When LaSnTe (space group I4/mmm) is calculated with r²SCAN+rVV10, the EFG V$_{zz}$ (Te) is -1.43 ×10²¹ V/m² and the EFG asymmetry parameter η at the Te site is 0.00.

When PbFCl-type barium fluoroiodide is calculated with r²SCAN+rVV10, the EFG V$_{zz}$ (Ba) is 6.81 ×10²¹ V/m², the EFG asymmetry parameter η at the Ba site is 0.00, the Ba quadrupolar coupling magnitude is 38.9 MHz, the Ba NQR frequency ν$_{NQR}$ (highest line) is 19.4 MHz, the EFG V$_{zz}$ (I) is -0.60 ×10²¹ V/m² and the EFG asymmetry parameter η at the I site is 0.00.